DFT results

formula, case, theory, remark, result
HfH(NH2)F on Hf/N-terminated HfN(100), -, r2SCAN+rVV10//rev-vdW-DF2, the same calculation in rev-vdW-DF2 missed its lab check, formation energy w.r.t. Hf(s) + HF(g) + NH3(g) + H2(g) -4.50 eV
HCOO/Mo(110) with 2.3 acac nm⁻² preadsorbed, "1.75 nm² cell, acac: acetylacetonate", r2SCAN+rVV10//rev-vdW-DF2, the same calculation in rev-vdW-DF2 missed its lab check on clean surfaces; the layer has a lower arrangement that the search missed, "formation energy taking H2O(g), CH4(g) and H2(g) as reference states 0.19 eV"
CF3_ads on rhodium (100), -, optB88-vdW//rev-vdW-DF2, the same calculation in rev-vdW-DF2 missed its lab check, "formation energy taking HF(g), CH4(g) and H2(g) as reference states 1.94 eV"
SiH3 adsorbed on Si-terminated NbSi2(10-12) precovered with 7.8 CH3O per nm², 1.53 nm² cell, RPBE//rev-vdW-DF2, "the same calculation in rev-vdW-DF2 missed its lab check on clean surfaces; the surface itself rearranges; the layer rearranges into a higher form than its reference, and a lower one may exist", ΔEf [SiH4(g)/H2(g) reference] 0.86 eV; adsorption energy difference from the bare surface (positive if weaker) 1.27 eV